## Cd₅PbS₂Se₄ [Cm]
SG4 results
calculated widest gap near the Fermi level: 0.734 eV
calculated gap between filled and empty levels: 0.734 eV